Computed values

ωB97M-V//ωB97X-D3(BJ) predicts that the gas-phase dissociation Rh(Me-amd)2⁺ → Rh(Me-amd) + Me-amd⁺ (rearranged) (Me-amd: N,N'-dimethylacetamidinato) (remark: not checked against measurements; a ground state's spin is unsure; spin-contaminated) has a dissociation energy at 0 K of 5.58 eV.
ωB97M-V//ωB97X-D3(BJ) gives the gas-phase dissociation Al(OiPr)2⁻ → Al(OiPr) + OiPr⁻ (remark: not checked against measurements) a dissociation energy at 0 K of 2.52 eV.
ωB97M-V//ωB97X-D3(BJ) predicts that the gas-phase dissociation GaMe2(AsH3)⁻ → GaMe2⁻ + AsH3 (remark: not checked against measurements) has a dissociation energy at 0 K of 0.11 eV.
ωB97M-V//ωB97X-D3(BJ) gives the gas-phase dissociation Fe(dmbd)⁺ → Fe⁺ + dmbd (dmbd: 2,3-dimethylbutadiene) (remark: not checked against measurements; a ground state's spin is unsure) a dissociation energy at 0 K of 2.81 eV.
ωB97M-V//ωB97X-D3(BJ) predicts that the gas-phase dissociation IrCp(cod)⁻ → Ir(cod) + Cp⁻ (cod: 1,5-cyclooctadiene) (remark: not checked against measurements; the ion is at best metastable) has a dissociation energy at 0 K of 2.53 eV.
ωB97M-V//ωB97X-D3(BJ) predicts that the gas-phase dissociation Ta(NtBu)Br⁺ → Ta(NtBu)⁺ + Br (remark: not checked against measurements; a ground state's spin is unsure; spin-contaminated) has a dissociation energy at 0 K of 3.74 eV.
ωB97M-V//ωB97X-D3(BJ) gives the gas-phase dissociation ReO3(NH2)⁻ → ReO3⁻ + NH2 (remark: not checked against measurements) a dissociation energy at 0 K of 1.86 eV.
ωB97M-V//ωB97X-D3(BJ) predicts that the unimolecular decomposition of isolated Al(NCO)⁻ to NCO⁻ and atomic Al (remark: not checked against measurements; more diffuse functions might bind the anion more) has a dissociation energy at 0 K of 1.96 eV.
ωB97M-V//ωB97X-D3(BJ) gives removal of a neutral OH fragment from MgCl(OH)⁺ in vacuum to leave MgCl⁺ (remark: not checked against measurements) a dissociation energy at 0 K of 1.57 eV.
ωB97M-V//ωB97X-D3(BJ) predicts that the gas-phase dissociation ZrCpCl⁻ → ZrCp + Cl⁻ (remark: not checked against measurements; a ground state's spin is unsure) has a dissociation energy at 0 K of 2.73 eV.
ωB97M-V//ωB97X-D3(BJ) gives rearranged GeH(SiH3)⁺ → Ge(SiH3)⁺ + H (gas phase) (remark: not checked against measurements) a dissociation energy at 0 K of 2.40 eV.
ωB97M-V//ωB97X-D3(BJ) gives SiHClI2⁻(g) → SiHI2(g) + Cl⁻(g) (remark: not checked against measurements) a dissociation energy at 0 K of 2.23 eV.
ωB97M-V//ωB97X-D3(BJ) predicts that SiCl4⁻(g) → SiCl3(g) + Cl⁻(g) (remark: not checked against measurements) has a dissociation energy at 0 K of 1.81 eV.
ωB97M-V//ωB97X-D3(BJ) predicts that the gas-phase dissociation CH2FCHF2⁻ (in loosely held pieces) → CH2FCF2⁻ (as loosely held pieces) + H (parent molecule: 1,1,2-trifluoroethane) (remark: not checked against measurements; the ion is at best metastable) has a dissociation energy at 0 K of 1.61 eV.
ωB97M-V//ωB97X-D3(BJ) predicts that the gas-phase dissociation SbH2(vinyl)⁺ (rearranged) → SbH2 + C2H3⁺ (remark: not checked against measurements) has a dissociation energy at 0 K of 3.70 eV.
ωB97M-V//ωB97X-D3(BJ) predicts that the gas-phase dissociation AlClBr⁻ → AlBr + Cl⁻ (remark: not checked against measurements) has a dissociation energy at 0 K of 1.80 eV.